crystal, symmetry, method, remark, LaAg2Zn2–LaAg2In2 mixing energy (I4/mmm endmembers as reference) [meV atom⁻¹]
In3ZnAg4La2, Amm2, PET-OMAD-S (machine-learned potential), doubtful: the cell and its end members may not have kept one structure, -8.013